| crystal | system | method | remark | result |
|---|---|---|---|---|
| hydroxylated α-Al2O3(0001), with 15.3 bridging OH per nm² | F atom (in F5W; bonded to W) of the adsorbed product of the step O-H* + WF6 → O-WF5* + HF, coverage 0.73 per nm² | r2SCAN ΔSCF on r2SCAN+rVV10 geometries | not checked against measurements; the product may have lower forms; less sure, as electrons probably drifted into a level that the hole pulls down | F 1s BE shift (reference: F attached to W in WF6 vapor) -4.46 eV; final-state relaxation contribution to the F 1s chemical shift from fluorine bonded to tungsten in the free WF6 molecule -0.99 eV |
| bare monoclinic HfO2(-111) | F atom (bonded to Hf of the surface) of reacted hexafluorobutadiene (split into C4F5 (on Hf and O) and F (on Hf)), coverage 0.76 per nm² | HSE06 ΔSCF on r2SCAN+rVV10 geometries | not checked against measurements; other products may be lower | F 1s core-level binding energy shift ΔE_B referenced to F in the 1.35 Å F–C bond of the free C4F6 molecule -5.11 eV |